First-principles data

[HISS] PbSnS2 (Amm2), +2% biaxial strain in the (001) plane (remark: doubtful: the k-points may have missed a band edge, or a crossing of bands): conduction-band effective mass = 0.21 mₑ
[r2SCAN+D3(BJ)] C₂N₄O₄S₃ (C2/c, no. 15), under an applied pressure of 1.5 GPa: conduction-band effective mass = 2.65 mₑ
[r2SCAN+D3(BJ)] Li3GaN2 (Ia-3): average high-frequency dielectric constant = 4.747, directionally averaged long-wavelength refractive index = 2.179, optical birefringence (extraordinary minus ordinary) = 0.000
[GFN1-xTB (tight binding)] Ge7Si (P-4m2), +1% uniaxial strain along [100] (remark: without LO-TO splitting): highest phonon wavenumber at q = 0 (without LO–TO splitting) = 310 cm^-1
[DFT (PBEsol)] TaIrGe (P-42m): ΔH_f = -0.4 eV atom⁻¹
[DFT (r2SCAN)] ScHfAu₄Si₂ (Amm2, no. 38), (001) biaxial strain, ε = -0.8%: unit cell dimension a = 6.929 Å, lattice parameter b = 3.995 Å, length of lattice vector c = 9.993 Å, mass density = 12.82 g/cm³, mean nearest-neighbour (NN) spacing = 2.605 Å, minimum first-shell coordination distance d_min of Si = 2.526 Å
[vdW-DF-cx] WNb (Cmme, no. 67): ΔH_f = 0.0 eV atom⁻¹
[DFT (r2SCAN)] CaHfSe3 (Amm2): atomic volume = 29 Å3/atom
[DFT (r2SCAN)] C₆H₈N₂ (P2₁/c, no. 14), under an applied pressure of 6 GPa: computed min. direct gap = 2.569 eV
[rVV10] C₄H₁₀Br₂CuN₁₀ (P1̄, no. 2), under an applied pressure of 8 GPa: largest single-site spin moment (m_max) = 0.519 Bohr magnetons
[DFT (PBEsol)] RaBi2O6 (P-31m): conduction-band effective mass = 0.38 mₑ
[HSE12s] Cd3Hg5O8 (P1): computed bandgap = 1.7 eV
[DFT (PBEsol)] UPd2Sn3 (P6/mmm) (remark: not the ground state): D(E) averaged from about 0.2 eV below to about 0.2 eV above E_F = 1.504 states/eV per atom, spin polarisation of the electronic states near the Fermi level = 69.29 %, largest single-site spin moment (m_max) = 2.673 Bohr magnetons
[hybrid DFT (HSE06)] BaSrZn₂Sn₂ (P3̄m1, no. 164) (remark: doubtful: it includes the strain energy of another functional's geometry): ΔH_f = -0.6 eV atom⁻¹
[DFT (r2SCAN)] ZnMoCl₆ (R3̄, no. 148): ΔH_f = -1.1 eV atom⁻¹
[DFT-LDA] HfPt₂S₆ (P3̄1m, no. 162): compression modulus = 43 GPa
[PBEsol+SOC] UCuP₂ (I4/mmm, no. 139), (001) biaxial strain, ε = +1.5% (remark: doubtful): D(E) averaged from about 0.2 eV below to about 0.2 eV above E_F = 1.414 states/eV per atom, largest single-site spin moment (m_max) = 0.927 Bohr magnetons, largest orbital moment magnitude on any atom = 1.169 Bohr magnetons
[DFT (r2SCAN)] NiCu₃Al₃ (R3m, no. 160): atomic volume = 13 Å3/atom
[DFT (PBEsol)] Co₃Cu₃C₂ (R32, no. 155): ΔH_f = 0.3 eV atom⁻¹
[hybrid DFT (HSE06)] BaCr2O5 (Pmmn), +4.5% uniaxial strain along [001]: unit cell dimension a = 3.928 Å, lattice parameter b = 10.08 Å, length of lattice vector c = 5.878 Å, mass density = 4.585 g/cm³, mean nearest-neighbour (NN) spacing = 1.854 Å, minimum first-shell coordination distance d_min of O = 1.667 Å
[PBEsol+DMFT] Ca₃MnBi₂O₉ (P3̄m1, no. 164): largest lasting magnetic moment of any d shell in the paramagnetic regime = 3.222 Bohr magnetons, maximum equal-time d-shell moment = 3.411 Bohr magnetons
[DFT-LDA] PtTiGeSi (P4mm, no. 99): ΔH_f = -0.5 eV atom⁻¹
[DFT (PBEsol)] TlSeS (P21/c): computed min. direct gap = 1.121 eV
[vdW-DF-C09] CoNiSi (Pnma, no. 62), under an applied pressure of 20 GPa: D(E) averaged from about 0.4 eV below to about 0.4 eV above E_F = 0.718 states/eV per atom